Within ωB97X-D3(BJ), gaseous Al(SiCl3)(CH3)2 is found to have a dipole moment of 3.38 D.
Al-substituted rutile TiO2 (16-f.u. supercell, 2 Al_Ti, 1 oxygen vacancy) (lowest arrangement found, (100) film at 0% biaxial strain, space group Cm, the ideal rutile cell's axes) was studied in PBEsol (remark: the same calculation in r2SCAN+rVV10 missed its lab check; functionals give different space groups; r2SCAN+rVV10 missed a lab check of how strain shifts anatase's soft mode; undoped rutile TiO2 comes out much too soft), where its wavenumber of the soft transverse optical phonon polarised along a equals 66 1/cm, its polar soft-mode frequency ω_SM along b equals 66 1/cm, its soft-mode frequency (E ∥ c) equals 66 1/cm, its soft-mode fraction of the ionic dielectric tensor component ε_ion,aa equals 0.26, its fraction of the b-axis ionic permittivity due to the soft mode equals 0.26 and its relative contribution of the soft mode to the lattice dielectric constant along c equals 0.40.